Simulation summary

cobalt disilicide (CoSi$_{2}$) (space group Fm$\bar{3}$m), cleavage along a (111) plane doped with Nb at Co sites, fluorite lattice, Nb sheet at 2.05 per nm² = 1 per 4 2D primitive cells, neutral cell, interplanar spacing at the cut 1.53 Å, Si termination on both cleaved faces by PBEsol on rescaled r2SCAN geometries (remark: not checked against measurements) -> segregation energy per Nb atom from the bulk to the relaxed fracture surface (negative for an embrittler) -1.13 eV, relative change in relaxed cleavage energy compared with the pristine crystal -10.8 %, relaxed cleavage energy (sum over both faces) 3.05 J/m2